Calculations on an O atom (bonded to 2 In and 1 Ga; 3.37 Å from the defect) at an O vacancy (charge +2; the missing O was bonded to 2 In and 2 Ga; nearest metals In at 1.8 Å, Ga at 2.1 Å, In at 2.2 Å, Ga at 2.6 Å and Ga at 3.4 Å) in amorphous oxide of In and Ga in the atomic ratio 2:1 with LAK on r2SCAN geometries (remark: such values missed their lab check; a learned potential made the glass; includes a lasting rearrangement of the glass) yield a C_Q (e²qQ/h) of ¹⁷O of -3.33 MHz.

Calculations on an O atom (bonded to 3 Ga; 3.27 Å from the defect) at interstitial H (charge -1; as a hydroxyl; nearest metals Ga at 2.4 Å, Ga at 2.4 Å, Ga at 2.5 Å, In at 2.6 Å and Ga at 2.8 Å) in amorphous In-Ga-Zn oxide (In:Ga:Zn = 1:4:1) with LAK on r2SCAN geometries (remark: such values missed their lab check; a learned potential made the glass; metals trap two of the electrons, and in HSE06 such forms are almost never as stable as charge +1; includes a lasting rearrangement of the glass) yield a C_Q (e²qQ/h) of ¹⁷O of 6.09 MHz.